formula  space group  case  functional  remark  result
Sr2IrRhN2  Pmmm  -  DFT-HSE06  -  DOS near EF (about ±0.2 eV) 0.259 states/eV per atom
Sc2MnAuC  P4/mmm  at 2 GPa  optPBE-vdW  not the ground state  DOS near EF (about ±0.2 eV) 0.856 states/eV per atom; spin polarization P close to the Fermi level -50.76 %; largest single-site spin moment (m_max) 1.939 μB
WMoTiC3  No. 174  -  DFT-r2SCAN  -  DOS near EF (about ±0.2 eV) 0.689 states/eV per atom
PdCuZn2  No. 225  on the lattice of PdCuAl2  GAM  -  DOS near EF (about ±0.2 eV) 0.315 states/eV per atom; average vF 11.16 10⁵ m/s; direction-averaged ωp 8.765 eV; mean ρ0 × λ over crystal directions 7.347 10⁻¹⁶ Ω m²
CaLaPtCu  No. 38  -  DFT-r2SCAN  -  DOS near EF (about ±0.2 eV) 0.681 states/eV per atom; average vF 3.842 10⁵ m/s
ordered PtGe0.5Si0.5  No. 8  -  rSCAN  -  DOS near EF (about ±0.2 eV) 0.300 states/eV per atom
W5Pt  Cmmm  -  LDA (VWN)  -  DOS near EF (about ±0.2 eV) 0.873 states/eV per atom
Ir4GeSi  P4/mmm  on the lattice of Ni4GeSi  DFT-r2SCAN  -  DOS near EF (about ±0.2 eV) 0.569 states/eV per atom